DFT results

Compound; Functional; Remark; Result
β-In0.25Ga1.75O3/β-Al0.75In0.5Ga0.75O3 on β-Ga2O3(001); a dielectric-dependent hybrid + SOC; this method failed a lab check: barrier for holes; ΔEv (β-In₀.₂₅Ga₁.₇₅O₃ relative to β-Al₀.₇₅In₀.₅Ga₀.₇₅O₃) -0.102 eV
interface of NaTaO₃ with NaNbO₃ grown on LaAlO₃(001); a dielectric-dependent hybrid + SOC; -; "ΔEv (NaTaO₃ relative to NaNbO₃) -0.200 eV; computed energy gap of NaTaO₃ 4.474 eV; computed energy gap of NaNbO₃ 3.529 eV"